Simulation summary

compound & case & method & remark & O 1s binding energy shift in the initial-state approximation, relative to the O mean in the pristine film [eV] & initial-state ΔBE(O 1s) vs. the same atom without the defect [eV] \\
\hline
a-InGaZnO$_4$ at a low density of 5.53 g/cm³ & O atom (bonded to 4 In; 3.01 Å from the defect) at interstitial H (charge +1; as a hydroxyl; nearest metals Zn at 2.5 Å, In at 2.6 Å, In at 2.6 Å, In at 2.7 Å and Ga at 2.9 Å) & r2SCAN & not checked against measurements; a learned potential made the glass; without the cell's charged background, about 0.2 eV higher per unit of positive charge; with the core hole its sign may differ & 0.17 & 0.32 \\